[r²SCAN molecular dynamics] initially adsorbate-free W(110) slab with H added at an areal density of 7.1 nm⁻², recoil ejection of W from the surface, W kicked along the outward surface normal with 11.34 eV, bonded by 10 W-W and 3 W-H bonds, 1.07 Å beneath the topmost atom, 0.85 nm² supercell, T = 0 K, single trajectory: m(W) within the atomic spheres at t = 16.19 fs = 0.00 μB, m(W) within the atomic spheres at t = 31.59 fs = 1.46 μB, m(W) within the atomic spheres at t = 49.19 fs = 2.12 μB, m(W) within the atomic spheres at t = 71.19 fs = 2.74 μB, m(W) within the atomic spheres at t = 95.39 fs = 3.79 μB, m(W) within the atomic spheres at t = 127.33 fs = 4.15 μB